{"formula": "neutral O atom loss from gas-phase WOCl₄(thf) on electron-impact ionization, e⁻ + WOCl₄(thf) → WCl₄(thf)⁺ + O + 2 e⁻", "case": "thf: tetrahydrofuran", "xc": "ωB97M-V//ωB97X-D3(BJ)", "remark": "not checked against measurements", "thermodynamic threshold (T = 0 K) [eV]": 13.06}
{"formula": "gas-phase dissociative electron attachment e⁻ + ScEt2(OH) → ScEt2 + OH⁻", "xc": "r2SCAN-D4//ωB97X-D3(BJ)", "remark": "not checked against measurements", "thermodynamic threshold (T = 0 K) [eV]": 4.00}
{"formula": "gas-phase dissociative ionization e⁻ + TiCl3(hfac) → TiCl2(hfac)⁺ + Cl + 2 e⁻", "case": "hfac: hexafluoroacetylacetonato", "xc": "r2SCAN-D4//ωB97X-D3(BJ)", "remark": "not checked against measurements", "thermodynamic threshold (T = 0 K) [eV]": 10.87}
{"formula": "gas-phase dissociative electron attachment e⁻ + Sc(tBu)Cl2 → Sc(tBu)Cl + Cl⁻", "xc": "PBE0-D3(BJ)//ωB97X-D3(BJ)", "remark": "not checked against measurements", "thermodynamic threshold (T = 0 K) [eV]": 1.78}
{"formula": "gas-phase ion-pair formation e⁻ + AlMe2(NC4H8) → AlMe(NC4H8)⁺ + CH3⁻ + e⁻", "case": "ligand: pyrrolidino", "xc": "CCSD(T)//ωB97X-D3(BJ)", "remark": "not checked against measurements", "thermodynamic threshold (T = 0 K) [eV]": 9.68}
{"formula": "the gas-phase dissociative ionization e⁻ + SbCl2(OtBu) → SbCl(OtBu) + Cl⁺ + 2 e⁻", "xc": "PBE0-D3(BJ)//ωB97X-D3(BJ)", "remark": "not checked against measurements", "thermodynamic threshold (T = 0 K) [eV]": 16.46}
{"formula": "electron-attachment-induced NH₃ loss from gas-phase Fe(CO)₃(NH₃) giving Fe(CO)₃⁻", "xc": "CCSD(T)//ωB97X-D3(BJ)", "remark": "not checked against measurements; some of this molecule's thresholds have a large triples correction; spin-contaminated; a ground state's spin is unsure", "thermodynamic threshold (T = 0 K) [eV]": -0.34}
{"formula": "gas-phase ion-pair formation e⁻ + Hf(NMe2)(OH)2 → Hf(OH)2⁻ + NMe2⁺ (rearranged) + e⁻", "xc": "CCSD(T)//ωB97X-D3(BJ)", "remark": "not checked against measurements", "thermodynamic threshold (T = 0 K) [eV]": 9.28}